Computed values

amorphous InGaZnO4 with 6.9 OH per nm², band of the skeletal bend at N bonded to two C and Si (the highest in wavenumber of 3 such; one mode per cell) at the reacting site before the step O-SiH2(NEt2)* + H2O → O-SiH2(OH)* + HNEt2 (earlier: SiH2(NEt2)2 binds at O-H and loses NEt2 as HNEt2), 1.2 nm² cell
functional: rev-vdW-DF2
remark: such values missed their lab check in r2SCAN+rVV10; one small patch, and a learned potential made the glass
harmonic wavenumber: 483 cm-1

pristine hexagonal La<sub>2</sub>O<sub>3</sub>(0001), band of the rock of CH3 bonded to N (mixed with the antisymmetric N-C stretch of CH3 bonded to N; the 3rd highest in wavenumber of 4 such; one mode per cell) at the reacting site after the step SiMe3(NMe2) → SiMe3* + NMe2*, simulation cell of 1.2 nm²
functional: r2SCAN+rVV10
remark: such values missed their lab check in r2SCAN+rVV10; the product may have lower forms
harmonic wavenumber: 1054 cm-1
harmonic frequency with H replaced by D: 821 cm-1